Simulation summary

Formula, Space group, System, Theory, Remark, Result
Hf4GePN2, #187, "neutral O interstitial defect (O(i)), 32 atoms per supercell, pure elements as reference", DFT-LDA, doubtful: it includes the strain energy of another functional's geometry, defect formation enthalpy ΔHf -3.02 eV
Rb2AuCuTe2, -, "thin (100)-oriented layer, ~8 Å thick, indexed on the ordered crystal's axes, outermost Rb replaced by Cs", HISS, -, valence band maximum below the vacuum level 3.97 eV
Ni3Si, Pm-3m, "Re substituting for Si, 25% Re", rev-vdW-DF2, -, DOS near EF (about ±0.4 eV) 0.789 states/eV per atom
ScPdAg, #63, -, HSE, doubtful: it includes the strain energy of another functional's geometry, formation energy -0.71 eV atom⁻¹
MnFeB3, #63, -, r²SCAN, -, net magnetization 0.80 Bohr magnetons per atom
CoAlSi, F-43m, "Cu substituting for Co, 1 in 8", HSE, -, DOS near EF (about ±0.4 eV) 0.443 states/eV per atom
(10-10) CoSn surface, #194, t_film = 10.0 Å, GGA-PBEsol, -, DOS near EF (about ±0.2 eV) 1.121 states/eV per atom
(1 0 1) MoFe4 surface, #87, t_film = 7.9 Å, GGA-PBEsol, -, DOS near EF (about ±0.2 eV) 0.951 states/eV per atom; spin polarization around the Fermi energy -13.12 %; maximum local spin moment 2.529 Bohr magnetons
Hf5Ti2C7, #12, -, HSE12, -, DOS near EF (about ±0.4 eV) 0.090 states/eV per atom
Ta3Ag2, Fmmm, -, GGA-PBEsol, doubtful: it relaxed to a cell whose proportions differ from the given one's by over 8%, elastic tensor component C33 249.8 GPa; elastic tensor component C44 88.50 GPa; isotropic Poisson ratio (VRH) 0.323; polycrystalline P-wave velocity 4.349 km s⁻¹; transverse wave speed cT in a polycrystalline solid 2.223 km s⁻¹; Debye temperature derived from elastic moduli 287.5 K
Ca10Bi4O3, I4/mmm, "N substituting for O (6-fold site), 1 in 6", GGA-PBEsol, doubtful, substitution energy E_sub 2.29 eV
CrV2MoN4, P3m1, "(11-20) surface, 6.8 Å film", HSE, -, DOS near EF (about ±0.2 eV) 0.400 states/eV per atom